{"compound": "AlNb2TaCN3", "space_group": "No. 25", "method": "GGA-PBE", "remark": "doubtful: the cell and its end members may not have kept one structure", "Nb3AlCN3–Ta3AlCN3 mixing energy (Pmm2 endmembers as reference) [meV atom⁻¹]": 9.248}